Computed values

(V_O + S) complex near the SiO2/4H-SiC interface, polar faces, 0.9 Å into the amorphous SiO2 from interface 1, the Si face, (0001), of 4H-SiC against SiO2; TASK (remark: one site in one model; shallow levels aren't counted); stable charge state across the 4H-SiC band gap 0.00 e
near-interface hydrogen interstitial in Al2O3/4H-SiC(0001), 0.2 Å into the amorphous Al2O3 from interface 2, the C face, (000-1), of 4H-SiC against Al2O3, bonded to 1 C at charge +1, bonded to 1 C at charge -1; TASK (remark: one site in one model; shallow levels aren't counted; includes a wider rearrangement of the stack); stable charge state across the 4H-SiC band gap -1 e